Crystal; System; Functional; Remark; Result
O-deficient site (V_O) with added Cl close to the a-HfO2/a-SiO2 interface; at a depth of 5.5 Å in amorphous HfO2 from interface 1; TASK; "one site in one model; includes a wider rearrangement of the stack; its depth differs with its charge; the same calculation in HSE06 missed its lab check"; transition level above valence band of amorphous HfO2 (0/-1) 4.24 eV
O-deficient site (V_O) with added N close to the a-HfO2/a-Al2O3 interface; at a depth of 0.1 Å in amorphous Al2O3 from interface 1; TASK; "one site in one model; the glass itself may hold the carrier; the defect moves or rebonds away from this site; includes a wider rearrangement of the stack; an unsure charge correction; its depth differs with its charge; the same calculation in HSE06 missed its lab check"; transition level above valence band of amorphous HfO2 (+4/+2) 0.58 eV